Within GGA-PBEsol, Cd$_3$Hg$_2$SeTe$_4$ [Imm2, orthorhombic] is found to have a K$_0$ of 43 GPa.
the yttrium scandium indium nitride YScIn$_2$N$_4$ [I-4m2, tetragonal] was studied in PET-OMAD-S (machine-learned potential), where its K$_0$ equals 167 GPa.
Within PET-OMAD-S (machine-learned potential), K3RbAuBr2Cl [Pm] is found to have a K$_0$ of 15 GPa.
Within GGA-PBEsol, Nb$_3$VAu$_2$ intermetallic [Amm2, orthorhombic] is found to have a K$_0$ of 194 GPa.
Within PET-OMAD-S (machine-learned potential), Ag2CuInS4 [I-4] is found to have a K$_0$ of 72 GPa.
ScIrAl$_2$ intermetallic [Cmcm, orthorhombic] was studied in SevenNet-0 (machine-learned potential), where its K$_0$ equals 108 GPa.
the lithium magnesium zirconium selenide Li$_2$MgZrSe$_4$ [P2/m, monoclinic] was studied in MACE-MPA-0 (machine-learned potential), where its K$_0$ equals 44 GPa.
Within SevenNet-l3i5 (machine-learned potential), Ta$_3$NbMn$_2$ intermetallic [P4/mmm, tetragonal] is found to have a K$_0$ of 209 GPa.
Ti$_4$FeZn intermetallic [P4/mmm, tetragonal] was studied in GGA-PBEsol, where its K$_0$ equals 140 GPa.
Ta$_3$NbMn$_2$Ru$_6$ intermetallic [I4mm, tetragonal] was studied in MACE-MPA-0 (machine-learned potential), where its K$_0$ equals 213 GPa.
AuCu2Ag4In2 [Cm] was studied in GGA-PBEsol, where its K$_0$ equals 117 GPa.
Within r²SCAN, the titanium chromium manganese oxide TiCr$_2$MnO$_8$ [Cm, monoclinic] is found to have a K$_0$ of 200 GPa.
the barium calcium phosphide BaCaP$_2$ [P-6m2, hexagonal] was studied in BEEF-vdW, where its K$_0$ equals 43 GPa.
BaSrCaLaTe$_4$ [P2/m, monoclinic] was studied in r²SCAN, where its K$_0$ equals 40 GPa.
Within rVV10, W$_4$MoS$_6$Te$_4$ [Cm, monoclinic] is found to have a K$_0$ of 46 GPa.
Within SevenNet-l3i5 (machine-learned potential), Zr$_3$Mn$_3$Ir$_3$SiGe$_2$ [Imm2, orthorhombic] (remark: doubtful: it relaxed to a cell whose proportions differ from the given one's by over 8%) is found to have a K$_0$ of 142 GPa.
the iron cobalt hafnium silicide FeCoHfSi$_2$ [I-4m2, tetragonal] was studied in GGA-PBEsol, where its K$_0$ equals 205 GPa.
the lanthanum manganese ruthenium phosphide LaMnRuP$_2$ [I-4m2, tetragonal] was studied in GGA-PBEsol, where its K$_0$ equals 123 GPa.
La$_{10}$ZnAgPb$_6$ intermetallic [P-31m, trigonal] was studied in GGA-PBEsol, where its K$_0$ equals 51 GPa.
Al5InP2As3Sb [Pmm2] was studied in PET-OMAD-S (machine-learned potential), where its K$_0$ equals 66 GPa.
Within r²SCAN, YPt$_2$Ni$_3$ intermetallic [P6/mmm, hexagonal] is found to have a K$_0$ of 175 GPa.
Within MACE-MPA-0 (machine-learned potential), ScPd4Au5 [P-1] is found to have a K$_0$ of 142 GPa.
Within PET-OMat-S (machine-learned potential), ScNbCo2Sb2 [Pmn21] is found to have a K$_0$ of 134 GPa.
VRu3Te6 [R-3] was studied in r²SCAN, where its K$_0$ equals 84 GPa.